DFT results

According to PET-MAD-S 1.6 (machine-learned potential), tetragonal Ru2LaSiAs in I4mm has an average volume per atom of 18.2 A^3/atom.